DFT results

- nickel vanadium tungsten oxide Ni₄VW₃O₁₆ (space group P2), element: O, temperature: 1200, vacancies: 2: PET-OMat, by classical dynamics O diffusion activation energy E_a (2% of O sites vacant, MD with a universal MLIP) 0.75 eV